Computed values

KNaSe (space group Pnma, no. 62) was studied in r²SCAN, of the electrons alone, at long wavelengths, where its linear birefringence equals 0.012 and its index of refraction equals 1.905.
Within r²SCAN, of the electrons alone, at long wavelengths, MgAl2Te4 (space group Fd-3m) is found to have a linear birefringence of 0.000 and an index of refraction of 2.847.
LiICl4 (space group C2/c) was studied in r²SCAN, of the electrons alone, where its linear birefringence equals 0.410 and its index of refraction equals 1.931.
Within r²SCAN, of the electrons alone, at long wavelengths, KAuSe (space group Cmcm, no. 63) is found to have a linear birefringence of 0.525 and an index of refraction of 2.203.
mercury(II) cyanamide (space group P2<sub>1</sub>/c, no. 14) was studied in r²SCAN, of the electrons alone, where its linear birefringence equals 0.720 and its index of refraction equals 2.109.
Within r²SCAN, of the electrons alone, at long wavelengths, Rb<sub>2</sub>PtI<sub>4</sub> (space group P4/mmm, no. 123) is found to have a linear birefringence of 0.251 and an index of refraction of 1.820.
Within r²SCAN, of the electrons alone, CaI<sub>3</sub>(SCN) (space group P2<sub>1</sub>, no. 4) is found to have a linear birefringence of 1.490 and an index of refraction of 2.466.
KCuS (space group Pnma, no. 62) was studied in r²SCAN, of the electrons alone, where its linear birefringence equals 0.542 and its index of refraction equals 1.940.
LiBe<sub>2</sub>F<sub>5</sub> (space group P2<sub>1</sub>, no. 4) was studied in r²SCAN, of the electrons alone, at long wavelengths, where its linear birefringence equals 0.001 and its index of refraction equals 1.343.
Within r²SCAN, of the electrons alone, at long wavelengths, GeI<sub>3</sub>F (space group R3m, no. 160) is found to have a linear birefringence of 0.361 and an index of refraction of 1.907.
Within r²SCAN, of the electrons alone, CsRa<sub>2</sub>LuS<sub>4</sub> (space group Cmmm, no. 65) is found to have a linear birefringence of 0.031 and an index of refraction of 2.135.
niobium dioxyfluoride (space group Cc, no. 9) was studied in r²SCAN, of the electrons alone, where its linear birefringence equals 0.565 and its index of refraction equals 2.069.
In the lab, SiO2 (P41212) shows a size of the birefringence of 0.003 (α-cristobalite, single crystal, average value for the natural mineral) and a refractive index of 1.48 (α-cristobalite, at 589 nm, single value listed). Within r²SCAN, of the electrons alone, at long wavelengths, low cristobalite (silicon dioxide) is found to have a linear birefringence of 0.006 and an index of refraction of 1.510.
Within r²SCAN, of the electrons alone, at long wavelengths, NaAgAs<sub>2</sub>Te<sub>4</sub> (space group R-3m, no. 166) is found to have a linear birefringence of 2.122 and an index of refraction of 5.060.
Within HSE06, of the electrons alone, at long wavelengths, Rb<sub>2</sub>Li<sub>2</sub>GeO<sub>4</sub> (space group P-1, no. 2) is found to have a linear birefringence of 0.023 and an index of refraction of 1.627.
Within r²SCAN, of the electrons alone, at long wavelengths, BaSn(BO3)2 (space group R-3) is found to have a linear birefringence of 0.104 and an index of refraction of 1.748.